DFT results

Crystal, Symmetry, Theory, Result
Cs2UBr6 (cesium uranium bromide), Fm-3m, r²SCAN+U, "band centre from the valence band top (filled shells, Br 4p) -1.87 eV"
Rh2PtZn intermetallic, I-4m2, DFT (r2SCAN), "electrons per atom (filled shells, Rh 4d) 8.4; band centre from the Fermi level (filled shells, Rh 4d) -2.80 eV; electrons per atom (filled shells, Pt 5d) 9.0; band centre from the Fermi level (filled shells, Pt 5d) -3.76 eV; electrons per atom (filled shells, Zn 3d) 10; band centre from the Fermi level (filled shells, Zn 3d) -7.31 eV"
Ba2Pt4Ge3Bi, P-4m2, DFT (r2SCAN), resistivity times mean free path along worst axis 48.6 ×10⁻¹⁶ Ω m²
Na3CaCe2S6 (sodium calcium cerium sulfide), C2/m, DFT (r2SCAN), nearest neighbours (Ce–S) 2.78 Å; nearest neighbours (Ca–S) 2.85 Å; nearest neighbours (Na–S) 2.91 Å
KTl2GaF6, Fm-3m, DFT (r2SCAN), "electrons per atom (filled shells, Ga 4s) 0.4; band centre from the valence band top (filled shells, Ga 4s) -5.02 eV; electrons per atom (filled shells, Ga 4p) 0.6; band centre from the valence band top (filled shells, Ga 4p) -3.35 eV; electrons per atom (filled shells, F 2p) 5.7; band centre from the valence band top (filled shells, F 2p) -1.83 eV"
AcFeN2 (actinium iron nitride), P3121, DFT (r2SCAN), electron mass (in the ab plane) 2.0 m_e; electron mass (along c) 5.2 m_e
AuBO3, P21/c, r²SCAN + spin-orbit coupling, r2SCAN gap with the coupling 1.48 eV
CaLaRh4Ge4 (calcium lanthanum rhodium germanide), P4/mmm, DFT (r2SCAN), permittivity at 633 nm (ε1) 0.24; permittivity at 633 nm (ε2) 15
Hf3TiC2Sb2, P3m1, DFT (r2SCAN), energy of formation -0.81 eV per atom
NaCd2PuO6 (sodium cadmium plutonium oxide), R3, r²SCAN+U, magnetisation 0.085 T
BaCuAl6 intermetallic, P4/mmm, DFT (r2SCAN), bulk modulus 67 GPa
Tl3La2ScTe6 (thallium lanthanum scandium telluride), C2/m, r²SCAN+rVV10, mean Bader basin volume (Tl) 32.5 Å³; mean Bader basin volume (La) 23.6 Å³; mean Bader basin volume (Sc) 12.5 Å³; mean Bader basin volume (Te) 44.3 Å³